DFT results

single P atom adsorbed on monolayer MoS2
functional: r2SCAN+rVV10
nearest-neighbor S distance at the saddle point of the minimum-barrier hop: 2.17 angstrom
Δz from the clean surface's topmost atom, at the saddle point of the hop with the lowest activation energy: 1.66 angstrom
net atomic charge from Bader analysis at the saddle of the easiest hop: 0.38 e
magnitude of the adatom's Hirshfeld magnetic moment (spin only) at the easiest hop's transition state: 0.23 μ_B